Te on Mo's site in free-standing monolayer 2H-MoTe2 by rev-vdW-DF2 (remark: such values missed their lab check) => (+2/+1) level relative to the valence band maximum -0.56 eV, (+2/+1) level's depth below the conduction band minimum 1.67 eV, (+2/+1) transition level referenced to vacuum -5.64 eV, (+1/0) level relative to the valence band maximum 0.06 eV, (+1/0) level's depth below the conduction band minimum 1.04 eV, (+1/0) transition level referenced to vacuum -5.02 eV
gas-phase dissociation Li(allyl)⁻ → Li⁻ + allyl by ωB97M-V//ωB97X-D3(BJ) (remark: not checked against measurements; more diffuse functions might bind the anion more) => dissociation energy (T = 0 K) 1.81 eV
V_O with added H near the a-Al2O3/a-InGaZnO4 interface, 1.2 angstroms inside the Al2O3 (amorphous) from interface 1 by HSE06 hybrid DFT (remark: one site in one model; the passivant doesn't stay bonded at the defect) => spin-only total magnetic moment of the supercell, charge state +2 1 Bohr magnetons, d_min of the H atom (bond to O, q = +2) 1.025 Å, q_IAO(H), charge state +2 0.36 e, largest atomic Hirshfeld spin population, on Ga, charge state +2 0.46 Bohr magnetons
vacuum-separated HfO2 (010) slab containing 8 cation planes and constructed from the non-centrosymmetric orthorhombic structure (space group Pca2_1), polar c axis, optimized in-plane lattice constants, as-cut surface areas used, unpassivated by PBEsol on r2SCAN+rVV10 geometries (remark: not checked against measurements) => surface formation energy (mean of both faces) 1.90 J/m2, energy with respect to the bulk monoclinic (P21/c) phase 451.1 meV per cation, bulk energy difference ΔE, parent phase minus monoclinic (P21/c) phase 60.0 meV per cation, absolute vacuum-level difference between the two surfaces 0.00 eV